Simulation summary

r2SCAN run on Mg4GeTe3S2 in Cm, on the lattice of Mg4GeSe3S2 (remark: without LO-TO splitting) finished: ω_max(Γ) = 352 1/cm
r2SCAN run on RbFeF6 in R-3m finished: orientationally averaged effective hole mass (harmonic average) = 4.259 mₑ, highest spin moment of any atom = 2.407 μ_B
PET-OMat-S (machine-learned potential) run on Ba2SrMgZn2Se6 in C2/m finished: incompressibility = 31 GPa
r2SCAN run on Li2O in No. 62, biaxially strained by -2.4% in the (001) plane finished: static ε_r = 11.1; vs experiment: unstrained Li2O (Fm-3m): static permittivity 8.8 (polycrystal, 298 K)
PET-MAD-S 1.6+D3(BJ) (machine-learned potential) run on HfSn2O6 in No. 162, -1.2% uniaxial deformation along [0001] finished: mean atomic volume = 12.0 A^3/atom
WC run on LaAgMg5 in No. 123 finished: electronic density of states near the Fermi level (within about 0.4 eV) = 0.738 states/eV per atom
HSE06 run on NiPt2Cu in No. 47 finished: mean atomic volume = 13.6 A^3/atom
HSE06 run on V2Ru in No. 164 finished: elastic tensor component C33 = 390.9 GPa, elastic tensor component C44 = 157.7 GPa, Poisson's ratio from the Hill-averaged bulk and shear moduli = 0.305, aggregate compressional wave velocity V_P = 7.053 km/s, polycrystalline transverse sound velocity = 3.733 km/s, Θ_D (elastic) = 528.6 K